First-principles data

| Compound | Case | Functional | Nearest-neighbour N–Zn distance, charge state +1 [Å] | off-centre displacement of the N atom at charge +1 [Å] | Nearest-neighbour N–Zn distance, charge state 0 [Å] | off-centre displacement of the N atom at charge 0 [Å] | Nearest-neighbour N–Zn distance, charge state -1 [Å] | off-centre displacement of the N atom at charge -1 [Å] |
|---|---|---|---|---|---|---|---|---|
| wurtzite zinc oxide | substitutional N impurity at the O site (N_O) | HSE06 | 2.01 | 0.04 | 1.96 | 0.03 | 1.91 | 0.00 |